DFT results

Ag5Hf in No. 12 / r2SCAN meta-GGA / Fermi-level DOS projected onto Hf 5d orbitals (per eV per Hf atom): 1.43 / Fermi-level DOS projected onto Ag 4d orbitals (per eV per Ag atom): 0.060
Ba2GaSbN in P21/m / r2SCAN+rVV10 / Fermi-level DOS projected onto Ba 5d orbitals (per eV per Ba atom): 0.50 / Fermi-level DOS projected onto Ga 4s orbitals (per eV per Ga atom): 0.065 / Fermi-level DOS projected onto Ga 4p orbitals (per eV per Ga atom): 0.35 / Fermi-level DOS projected onto Sb 5s orbitals (per eV per Sb atom): 0.026 / Fermi-level DOS projected onto Sb 5p orbitals (per eV per Sb atom): 0.24 / Fermi-level DOS projected onto N 2p orbitals (per eV per N atom): 0.15
Al2NbPt3 in No. 123 / r2SCAN meta-GGA / Fermi-level DOS projected onto Nb 4d orbitals (per eV per Nb atom): 1.06 / Fermi-level DOS projected onto Pt 5d orbitals (per eV per Pt atom): 0.36 / Fermi-level DOS projected onto Al 3p orbitals (per eV per Al atom): 0.18
Au5Ca2Pd5 in No. 47 / r2SCAN meta-GGA / Fermi-level DOS projected onto Ca 3d orbitals (per eV per Ca atom): 0.087 / Fermi-level DOS projected onto Pd 4d orbitals (per eV per Pd atom): 0.45 / Fermi-level DOS projected onto Au 5d orbitals (per eV per Au atom): 0.080